First-principles data

When tetragonal OsNaRb2O6 in P4mm is calculated with r2SCAN meta-GGA (remark: the magnetic order is undecided), the maximum on-site magnetic moment is 0.93 μ_B, the saturation magnetization is 0.07 T and the lowest energy among non-FM spin configurations, referenced to FM is 0.0 meV per magnetic atom.